DFT results

| Crystal | Space group | Method | Result |
|---|---|---|---|
| UBaLiN$_{3}$ | P2$_{1}$/m | DFT (r2SCAN) | hole effective mass along a direction 9° from [101] 0.98 m₀; hole effective mass along a direction 8° from [10$\bar{1}$] 3.0 m₀; hole effective mass along [010] 4.3 m₀ |
| PH$_{5}$I$_{2}$ | Cm | hybrid DFT (HSE06) | calculated min. direct gap 4.52 eV; calculated E$_{g}$ (with SOC) 4.31 eV; calculated direct band gap with SOC 4.32 eV |